DFT results

crystal & space group & functional & result \\
\hline
CsTlBr₂ & No. 166 & r2SCAN+rVV10 & electron effective mass for density of states calculations 0.48 m₀; effective conduction band density of states (300 K) 8.3e+18 cm⁻³; energy separation to the next conduction band 1.85 eV; hole eff. mass 2.4 m₀; hole DOS mass mdh 7.0 m₀; effective DOS Nv (T = 300 K) 4.7e+20 cm⁻³ \\
Sr₃Ni₄Ir₂As₆ & No. 71 & r2SCAN & EFG Vzz (Ni) 3.73 ×10²¹ V/m²; ηQ(Ni) 0.32; magnitude of CQ(Ni) 14.6 MHz; maximum nickel nuclear quadrupole resonance (NQR) frequency 7.42 MHz \\
TaNbNiPd & P4mm & r2SCAN & V/N 15 Å^3/atom \\
YbYAl₆(BO₃)₈ & No. 155 & r2SCAN & valence band edge splitting ΔEv between spin channels 0.00 eV; energy of the other spin channel's band edge above the conduction band minimum 5.69 eV \\
CaRh₆Zn₅ & No. 71 & r2SCAN & reflectance (λ = 450 nm) 49 %; reflectance (λ = 550 nm) 51 %; reflectance (λ = 633 nm) 51 %; reflectance (λ = 650 nm) 52 % \\
VCrPd6 & P4/mmm & r2SCAN with spin–orbit coupling & magnetic anisotropy constant K 0.16 MJ/m³; magnetocrystalline anisotropy energy 0.060 meV per magnetic atom \\
TiSnS₃ & No. 11 & r2SCAN+rVV10 & modulus of rigidity 19.8 GPa; Young's modulus of elasticity 50.4 GPa; ν 0.27; crystal density 4.07 g cm⁻³; bulk modulus B 32.8 GPa; universal anisotropy index A^U 2.9 \\
Mg3IrZn2 & P2/m & r2SCAN & DOS at the Fermi level 0.28 per eV per atom \\